bare Cu(111) surface versus a methylated amorphous SiO₂ surface used to model SiOCH, with 2.8 Si-CH₃ and 1.4 OH per nm², initial uptake of AlCl3 after the inhibitor (dimethylamino)trimethylsilane (100 Pa; a layer with a one-molecule gap in each cell wherever it stays, which leaves SiOCH with none), precursor at 10 Pa | transition-state theory on optB88-vdW//r2SCAN+rVV10 (no better than guessing on published processes) (remark: r2SCAN+rVV10 missed its lab check on sticking probabilities; first steps on ideal surfaces, not a film's selectivity; one patch of a glass that a learned potential made; the limits are for a further step that takes 1 s or no time; the slab may have a lower form; this approach missed its lab check on selectivity; uptake on Cu(111) may be too high) | lower limit of log10 of the uptake rate on Cu(111) over that on SiOCH (150 °C) -3.8 | lower limit of log10 of the uptake rate on Cu(111) over that on SiOCH (250 °C) -6.1 | lower limit of log10 of the uptake rate on Cu(111) over that on SiOCH (350 °C) -7.6 | upper limit of log10 of the uptake rate on Cu(111) over that on SiOCH (150 °C) 0.0 | upper limit of log10 of the uptake rate on Cu(111) over that on SiOCH (250 °C) 0.0 | upper limit of log10 of the uptake rate on Cu(111) over that on SiOCH (350 °C) 0.0